At the HSE06 hybrid DFT level, La3Pt2CuIn3 (P-62m) shows a calculated band gap of 0.00 eV.
According to HSE06 hybrid DFT, the (001) facet of BiAsS3 (Pnma) (6.5 Å thick) has a calculated band gap of 1.69 eV.
At the HSE06+D3(BJ) level, a sheet of NbWSSe3 (Pmn21) (1 layer) shows a calculated band gap of 0.00 eV.
At the HSEsol+SOC level, a (100) film of AuGeTe4 (about 10 Å thick (on the ordered crystal's own axes), with Se for the outermost Te) shows a calculated band gap of 0.00 eV.
At the GGA-PBEsol level, the (110) facet of MgNbCo2 (Fm-3m) (6.3 Å thick) shows a calculated band gap of 0.00 eV.
According to HISS, a (10-11)-oriented film of SrZn2 (thickness ≈ 14 Å) has a calculated band gap of 0.00 eV.
At the HSE06 hybrid DFT level, the (010) facet of Ga3NPSb (Cm) (3.7 Å thick) shows a calculated band gap of 2.47 eV.
According to HSE12s, the (110) facet of AgSn4Sb5 (I4/mmm) (12.0 Å thick) has a calculated band gap of 0.00 eV.
At the r2SCAN+SOC level, the (11-20) surface of HgSbAs (P3m1) (15.8 Å film) shows a calculated band gap of 0.00 eV.
According to HSE06 hybrid DFT, Pd5Ag (P4/mmm) has a calculated band gap of 0.00 eV.
According to HISS, the (100) facet of K2CdGeSe4 (I-4) (11.3 Å thick) has a calculated band gap of 2.88 eV.
At the HSE06 hybrid DFT level, the (101) facet of Ag4CuZn5 (P4/mmm) (11.5 Å thick) shows a calculated band gap of 0.00 eV.
According to DFT-LDA, SiTe2 (P41212) has a calculated band gap of 0.68 eV.
According to HSE06 hybrid DFT, the (110) facet of Sc4PdGa3 (P4/mmm) (4.7 Å thick) has a calculated band gap of 0.00 eV.
At the r2SCAN+SOC level, the (11-20) surface of BaSrF2 (R-3m) (6.6 Å film) shows a calculated band gap of 0.00 eV.
According to HSEsol, a (11-20)-oriented film of Ti2GaN (roughly 9 angstroms thick, using the ordered phase's crystallographic axes) has a calculated band gap of 0.00 eV.
According to HSE06 hybrid DFT, a (010)-oriented film of Zr2ZnAl (about 8 Å thick, orientation given in the ordered crystal's axes, with magnesium in place of the outermost aluminum) has a calculated band gap of 0.00 eV.
According to SOGGA, the (010) facet of RbNa2H3 (Immm) (9.5 Å thick) has a calculated band gap of 3.11 eV.
According to HSE06 hybrid DFT, the (11-20) surface of Rh3Zn2Sb (P-3m1) (8.7 Å film) has a calculated band gap of 0.00 eV.
According to DFT-LDA, the (110) facet of In3Se4 (C2/m) (11.4 Å thick) has a calculated band gap of 0.00 eV. When In3Se4 (phase not stated) is measured, the optical gap is 0.55 eV (approximate, self-doped n-type).
According to AM05, Yb2O2Se (P-3m1) has a calculated band gap of 0.00 eV.
At the GGA-PBEsol level, Rh3GeBi2 (Cmc21) shows a calculated band gap of 0.00 eV.
At the HISS level, La2BiTe (I41/amd) shows a calculated band gap of 0.00 eV.
At the HISS level, a (100)-oriented film of Pb4CdTe5 (thickness ≈ 8 Å, indexed as {322} in the underlying cubic cell, Se substituted for the outermost Te) shows a calculated band gap of 0.97 eV.
At the r2SCAN meta-GGA level, the (001) surface of Y2Sb (P4/nmm) (8.4 Å film) shows a calculated band gap of 0.00 eV.
According to HSE06 hybrid DFT, the (11-20) facet of Ba2Pt6SiAs (R-3m) (10.0 Å thick) has a calculated band gap of 0.00 eV.
At the HSE06 hybrid DFT level, the (110) surface of Pd7Al3 (C2/m) (7.7 Å film) shows a calculated band gap of 0.00 eV.
At the r2SCAN+SOC level, the (010) facet of CsRb2LaF6 (C2/m) (14.0 Å thick) shows a calculated band gap of 5.91 eV.
At the HSE03 level, the (11-20) facet of Mg3Pd4Al2 (P-3m1) (8.7 Å thick) shows a calculated band gap of 0.00 eV.
At the r2SCAN meta-GGA level, the (10-10) facet of YNi4GaAl2 (R-3m) (3.5 Å thick) shows a calculated band gap of 0.00 eV.
At the HSE06 hybrid DFT level, La2FeSnO6 (R-3) (remark: not the ground state) shows a calculated band gap of 2.96 eV.
According to DFT-LDA, BaAgBiTe3 (P21/m) has a calculated band gap of 0.56 eV.